monoclinic HfO2 (space group P21/c), N on O's site, on the O site with 3 Hf neighbours at a mean 2.08 Å, net spin 1 μB at charge +2 and 0 μB at charge +1, in a metastable form at charge +1
functional: DD-r2SCAN
remark: it has rearranged away from the named sites; one charge is never the lowest (negative U); such barriers missed their lab check, and real ones can be far lower
Marcus barrier for electron capture in charge state +2: 0.95 eV

silicon, complex of Bi on a lattice site and Zn on a lattice site, net spin 1 μB at charge 0 and 0 μB at charge -1
functional: DD-r2SCAN
remark: such barriers missed their lab check, and real ones can be far lower
Marcus barrier for electron capture in charge state 0: 1.79 eV
nonradiative hole capture barrier in the Marcus approximation, charge state -1 before capture: 0.12 eV

β-gallium oxide (space group C2/m, monoclinic), Li at the Ga position, on the Ga site with 6 O neighbours at a mean 2.00 Å, net spin 1 μB at charge -1 and 0 μB at charge -2, in a metastable form at charge -1
functional: HSE06
remark: other motions may carry the capture; the carrier moves to other atoms on the way, and a lower barrier may exist; the host also self-traps holes; such barriers missed their lab check, and real ones can be far lower
nonradiative hole capture barrier in the Marcus approximation, charge state -2 before capture: 0.03 eV

β-silicon nitride (space group P63/m, hexagonal), vacant Si site, net spin 1 μB at charge -1 and 0 μB at charge -2
functional: DD-r2SCAN
remark: such barriers missed their lab check, and real ones can be far lower
nonradiative hole capture barrier in the Marcus approximation, charge state -2 before capture: 0.42 eV

4H-SiC (space group P63mc), Be on C's site, on the quasi-cubic site of C, net spin 0 μB at charge +2 and 1 μB at charge +1, in a metastable form at charge +1
functional: DD-r2SCAN
remark: it has rearranged away from the named sites; one charge is never the lowest (negative U); such barriers missed their lab check, and real ones can be far lower
Marcus barrier for electron capture in charge state +2: 1.00 eV
height of the crossing point above the initial-state minimum in the configuration coordinate diagram, hole capture at q = +1: 0.53 eV
nonradiative hole capture barrier in the Marcus approximation, charge state +1 before capture: 0.47 eV

α-quartz SiO2 (space group P3221), Ir on Si's site, net spin 3 μB at charge 0 and 2 μB at charge -1, in a metastable form at charge -1
functional: r²SCAN
remark: such barriers missed their lab check, and real ones can be far lower
Marcus barrier for electron capture in charge state 0: 0.89 eV
nonradiative hole capture barrier in the Marcus approximation, charge state -1 before capture: 1.79 eV

corundum (alumina), Se at the O position, net spin 0 μB at charge +2 and 1 μB at charge +1
functional: HISS
remark: one charge is never the lowest (negative U); a lower electronic state was found; one vibration describes it poorly; such barriers missed their lab check, and real ones can be far lower
Marcus barrier for electron capture in charge state +2: 1.25 eV
height of the crossing point above the initial-state minimum in the configuration coordinate diagram, hole capture at q = +1: 0.09 eV
nonradiative hole capture barrier in the Marcus approximation, charge state +1 before capture: 0.01 eV

cubic boron arsenide, Co at the B position, net spin 2 μB at charge 0 and 3 μB at charge -1
functional: HISS
remark: the carrier changes its orbital on the way; such barriers missed their lab check, and real ones can be far lower
nonradiative hole capture barrier in the Marcus approximation, charge state -1 before capture: 0.18 eV

zinc oxide, Li at the Zn position, net spin 1 μB at charge 0 and 0 μB at charge -1
functional: HISS
remark: this level is far from its measurements; from an extrapolated curve; such barriers missed their lab check, and real ones can be far lower
Marcus barrier for electron capture in charge state 0: 0.56 eV
height of the crossing point above the initial-state minimum in the configuration coordinate diagram, hole capture at q = -1: 0.05 eV
nonradiative hole capture barrier in the Marcus approximation, charge state -1 before capture: 0.06 eV

wurtzite GaN (space group P63mc), Si on N's site, net spin 0 μB at charge +3 and 1 μB at charge +2
functional: HSE06
remark: it has rearranged away from the named sites; one charge is never the lowest (negative U); the same atoms are lower as another defect; such barriers missed their lab check, and real ones can be far lower
Marcus barrier for electron capture in charge state +3: 0.48 eV
height of the crossing point above the initial-state minimum in the configuration coordinate diagram, hole capture at q = +2: 0.33 eV
nonradiative hole capture barrier in the Marcus approximation, charge state +2 before capture: 0.28 eV

wurtzite AlN (space group P63mc), interstitial C, net spin 1 μB at charge +1 and 2 μB at charge 0
functional: DD-r2SCAN
remark: the spin is unsure; such barriers missed their lab check, and real ones can be far lower
Marcus barrier for electron capture in charge state +1: 1.19 eV
nonradiative hole capture barrier in the Marcus approximation, charge state 0 before capture: 1.01 eV